{"formula": "monoclinic aluminum tungsten oxide AlWO4", "sg": "C2/m, monoclinic", "xc": "r2SCAN+U", "net spin moment [μB per atom]": 0.0}
{"formula": "triclinic NiV2Te2O10", "sg": "P-1, triclinic", "xc": "r2SCAN+U", "net spin moment [μB per atom]": 0.0}
{"formula": "orthorhombic intermetallic LaSnBi", "sg": "Cmcm, orthorhombic", "xc": "r²SCAN", "net spin moment [μB per atom]": 0.0}
{"formula": "tetragonal Sm4Si2O7S3", "sg": "I4_1/amd, tetragonal", "xc": "HSE", "remark": "4f moments left out", "net spin moment [μB per atom]": 0.0}
{"formula": "hexagonal intermetallic Y10NiAl3", "sg": "P6_3/mmc, hexagonal", "xc": "r²SCAN", "remark": "the magnetic order is undecided", "net spin moment [μB per atom]": 0.2}
{"formula": "Ti2VO5", "sg": "Cmcm", "xc": "r2SCAN+U", "net spin moment [μB per atom]": 0.4}
{"formula": "Gd2Co2Al", "sg": "Immm", "xc": "r²SCAN", "net spin moment [μB per atom]": 2.6}
{"formula": "orthorhombic ZnB4O7", "sg": "Cmcm, orthorhombic", "xc": "r²SCAN", "net spin moment [μB per atom]": 0.0}
{"formula": "rhombohedral potassium gold antimonide K3Au3Sb2", "sg": "R-3m, rhombohedral", "xc": "GGA-PBEsol", "net spin moment [μB per atom]": 0.0}
{"formula": "SrLa3MgAlO8", "sg": "Amm2", "xc": "r²SCAN", "net spin moment [μB per atom]": 0.0}
{"formula": "monoclinic intermetallic LaAuSn2", "sg": "P2_1/m, monoclinic", "xc": "r²SCAN", "net spin moment [μB per atom]": 0.0}
{"formula": "rhombohedral aluminum sulfide AlS", "sg": "R3m, rhombohedral", "xc": "r²SCAN", "net spin moment [μB per atom]": 0.0}
{"formula": "hexagonal zirconium gallium antimonide Zr5GaSb3", "sg": "P6_3/mcm, hexagonal", "xc": "r²SCAN", "net spin moment [μB per atom]": 0.0}
{"formula": "orthorhombic intermetallic TiCrMn", "sg": "Amm2, orthorhombic", "xc": "r²SCAN", "net spin moment [μB per atom]": 0.0}
{"formula": "BiNi2ScO6", "sg": "R3", "xc": "r²SCAN", "net spin moment [μB per atom]": 0.0}
{"formula": "monoclinic lead sulfide Pb6S5", "sg": "C2/m, monoclinic", "xc": "rev-vdW-DF2", "net spin moment [μB per atom]": 0.0}
{"formula": "C14H12N4S2F2", "sg": "P-1", "xc": "HSE06+D3", "net spin moment [μB per atom]": 0.0}
{"formula": "ThFe4B", "sg": "P6/mmm", "xc": "r²SCAN", "net spin moment [μB per atom]": 0.0}
{"formula": "tetragonal magnesium mercury cadmium telluride MgHg2Cd2Te5", "sg": "I-4m2, tetragonal", "xc": "r2SCAN+rVV10", "net spin moment [μB per atom]": 0.0}
{"formula": "tetragonal calcium silver oxide CaAg2O4", "sg": "I4_1/a, tetragonal", "xc": "r²SCAN", "net spin moment [μB per atom]": 0.0}
{"formula": "hexagonal intermetallic RuOs", "sg": "P-6m2, hexagonal", "xc": "r²SCAN", "net spin moment [μB per atom]": 0.0}
{"formula": "Nowotny–Juza LiCdAs", "xc": "r²SCAN", "net spin moment [μB per atom]": 0.0}
{"formula": "Cu3NbO4", "sg": "I-42m", "xc": "r²SCAN", "net spin moment [μB per atom]": 0.0}
{"formula": "Ba2Sr2As2O", "sg": "I4/mmm", "xc": "r²SCAN", "net spin moment [μB per atom]": 0.0}